* Ag2CrSi [P4/nmm, no. 129]: r2SCAN meta-GGA cell volume per atom 15 Å³ per atom
* Bi2Co2O5 [Pca21, no. 29]: r2SCAN+U+rVV10 E_form -1.3 eV per atom
* FePd2Te2 [P21/m, no. 11]: r2SCAN meta-GGA modulus of rigidity 23 GPa, elastic modulus 61 GPa
* Zr3Ti3MnSb2 [P-62m, no. 189]: r2SCAN meta-GGA site magnetic moment (max.) 2.93 μB, saturation magnetisation μ_0M_s 0.00 T, absolute DOS spin polarization at EF 0.00 %, energy of the lowest non-ferromagnetic order relative to the ferromagnetic state -6 meV per magnetic atom
* Li2FeSnO4 [I-4m2, no. 119]: r2SCAN+U total magnetic moment per atom 0.0 μB/atom
* Sc2TcO5 [C2/c, no. 15]: r2SCAN meta-GGA modulus of rigidity 89 GPa, elastic modulus 231 GPa
* Sr2AlIrS5 [P3m1, no. 156]: r2SCAN meta-GGA cell volume per atom 22 Å³ per atom
* Mg2FeO3 [P21/m, no. 11]: r2SCAN+U site magnetic moment (max.) 3.44 μB, saturation magnetisation μ_0M_s 0.00 T, energy of the lowest non-ferromagnetic order relative to the ferromagnetic state -15 meV per magnetic atom
* TiW2O6 [P-1, no. 2]: r2SCAN+U modulus of rigidity 74 GPa, elastic modulus 199 GPa
* Zr3O2 [Cm, no. 8]: r2SCAN meta-GGA ρ 6.82 g/cc, energy above the convex hull of competing phases 23 meV per atom, cohesive energy 6.88 eV per atom, Fermi-level density of states 0.21 per eV per atom
* Ti2NiGe2 [Pmn21, no. 31]: r2SCAN meta-GGA E_form -0.6 eV per atom
* CsFeO2 [Cc, no. 9]: HSE06 hybrid DFT total magnetic moment per atom 0.0 μB/atom